{"compound": "β-Si3N4(10-10) surface, modified from bare by replacing 2 N with 3 O (3.0 nm⁻²)", "system": "recoil ejection of Si from the surface, Si launched straight out along the surface normal, 2×Si-N + 2×Si-O bonds, 0.88 Å under the highest atom, A = 1.32 nm², T = 0 K", "method": "r²SCAN molecular dynamics", "remark": "not checked against measurements", "outward kinetic energy of the emitted silicon atom far from the surface, estimated for a recoil of 21.42 eV [eV]": 0.61, "outward kinetic energy of the emitted silicon atom far from the surface, estimated for a recoil of 24.13 eV [eV]": 4.09}